Simulation summary

Compound	Space group	Method	Remark	Heat of formation [eV/atom]
Cu4SO3	I-42m	r2SCAN+D4	-	-0.5
Ba2AgAu4Bi3	P-4m2	DFT-PBEsol	-	-0.5
SnTi3C2Ge2	Pmm2	DFT-PBEsol	-	0.2
RbKScF5	Pmmm	DFT-PBEsol	-	-3.4
La2Ni3P4	P-4m2	OFR2	doubtful: it includes the strain energy of another functional's geometry	-1.1
MgLu2SnO6	R-3	DFT-r2SCAN	-	-3.0
AgCa2Br5	C2/c	r2SCAN+rVV10+SOC	doubtful: it includes the strain energy of another functional's geometry	-2.0
CsRbAuP	Ama2	DFT-PBEsol	-	-0.5
ZnNiO2	Pmmm	DFT-HSE06	-	-1.4
anti-ThCr2Si2-type Er2BiO2	I4/mmm	DFT-r2SCAN	-	-2.6
Sc2Ru3Sn	P-3m1	RPA@r2SCAN	-	-0.5
TiHfCN	Pmm2	r2SCAN+SOC	-	-0.9